DFT results

| Formula | System | Functional | Remark | Result |
|---|---|---|---|---|
| H interstitial in amorphous In-Ga-Sn-O (In:Ga:Sn = 1:1:1) | averaged over sites | r2SCAN | a learned potential made the glass; not checked against measurements; leaves out levels buried in the valence band, so may be too shallow; some of its traps are shallow in r2SCAN, and may ionise in a larger cell | filled Kohn-Sham defect level relative to the conduction band minimum (charge -1, as a hydroxyl beside two trapped electrons) -0.32 eV |
| amorphous In-Ga oxide (In:Ga = 1:5) | O atom (neighbours Ga at 1.82 Å (which has 4 O), Ga at 1.89 Å (5 O), Ga at 2.04 Å (5 O)), defect-free, quenched sample 3, rearranged to a lower form, 1 eV broadening, energy scale calibrated to ZnO's measured peak | r2SCAN with half a core hole | not checked against measurements; a learned potential made the glass | peak cross-section of the O K-edge absorption (1st of 3 peaks) 1.23 Mb; peak cross-section of the O K-edge absorption (2nd of 3 peaks) 0.93 Mb; peak cross-section of the O K-edge absorption (3rd of 3 peaks) 0.83 Mb |
| amorphous 1:1:4 indium-gallium-zinc oxide | O atom (bonded to 1 Ga and 2 Zn at 1.84 to 2.01 Å), defect-free, melt-quenched sample 5 | r2SCAN with semicore states | such values missed their lab check; a learned potential made the glass | quadrupole coupling C_Q of ¹⁷O 5.27 MHz |
| amorphous In-Zn oxide (In:Zn = 1:1) | O atom (neighbours Zn at 1.93 Å (which has 4 O), In at 2.06 Å (5 O), In at 2.19 Å (6 O), In at 2.52 Å (5 O)), defect-free, quenched sample 6, rearranged to a lower form, 1 eV broadening, energy scale calibrated to ZnO's measured peak | r2SCAN with half a core hole | not checked against measurements; a learned potential made the glass | peak cross-section of the O K-edge absorption (1st of 3 peaks) 0.97 Mb; peak cross-section of the O K-edge absorption (2nd of 3 peaks) 0.73 Mb; peak cross-section of the O K-edge absorption (3rd of 3 peaks) 0.41 Mb |
| atomic I adsorbed on Ru(0001) precovered with 5.9 CH3 per nm² | 1.02 nm² cell | r2SCAN+rVV10//rev-vdW-DF2 | the same calculation in rev-vdW-DF2 missed its lab check on clean surfaces | adsorption energy (negative if bound) -3.54 eV; change in adsorption energy from the clean surface (positive if weaker) 0.37 eV |
| first transition state in the aqueous cleavage of the Si-Ge bond of SiH(OH)2-GeH3 (a cluster model of SiGe) by F⁻ with NH4⁺ | 3 further explicit waters, etchant at 1 mol/L, its parts already together, associative path; at this point: Si-F forms | ωB97M-V/SMD//B3LYP-D4 | - | Si-Ge Wiberg bond order (bond to the leaving group) 0.90; intrinsic atomic orbital charge on the central Si 1.29 e; intrinsic atomic orbital charge on the leaving Ge 0.12 e; Si-F Wiberg bond order (forming bond) 0.19 |
| bare GaN (10-10) substrate | surface Ga atom (bonded to 3 N, and to Cl of the adsorbate; 0.1 Å below the adsorbate-free surface's top heavy atom) beside reacted AlMe2Cl (split into CH3AlCl (on Ga and N) and CH3 (on Ga)), areal coverage of 1.01 per square nanometer | r2SCAN+rVV10 | other products may be lower | shortest bond length Ga-N 1.83 Å; longest bond length Ga-N 1.94 Å; bond length Ga-Cl (to the adsorbate) 2.47 Å |
| H3O⁺-assisted cleavage of the Si–N bond of Si(NH2)3-NH2 (a Si3N4 model cluster) by H3PO4 in water | associative mechanism, not the lowest pathway located, 3 additional explicit waters, preformed etchant complex at 1 mol/L | ωB97M-V/SMD//B3LYP-D4 | this method missed its lab check; ωB97M-V's Si-N barriers are far below those from measured etch rates | Gibbs energy barrier at 25 °C (largest rise from the reactants or any minimum reached first) 71.9 kJ/mol |